Calculated properties

compound & case & functional & remark & quadrupole coupling C_Q of ¹⁷O [MHz] \\
\hline
a-InGaZnO4 & O atom (bonded to 1 In, 1 Ga and 1 Zn; 2.74 Å from the defect) at interstitial H (charge -1; as H on metal; nearest metals Zn at 1.6 Å, Zn at 1.7 Å, Zn at 3.0 Å, Ga at 3.1 Å and Zn at 3.2 Å) & LAK on r2SCAN geometries & such values missed their lab check; a learned potential made the glass; usually not the lowest form at this charge & 4.08 \\